Calculated properties

r2SCAN predicts that SnMg2GeP4 (space group I-4, no. 82) has a formation energy of -0.4 eV per atom.
r2SCAN gives MoWTa (space group Fmm2, no. 42) a formation energy of -0.1 eV per atom.
r2SCAN+rVV10 gives GaPt2Sb (space group P-6m2, no. 187) a formation energy of -0.5 eV per atom.
r2SCAN gives AgLaOSe (space group P4/nmm, no. 129) a formation energy of -2.2 eV per atom.